First-principles data

compound	space group	theory	remark	electronic density of states near the Fermi level (within about 0.2 eV) [states/eV per atom]
Pb4Rh2Au2CN	I4/mmm	r2SCAN+SOC	doubtful	0.396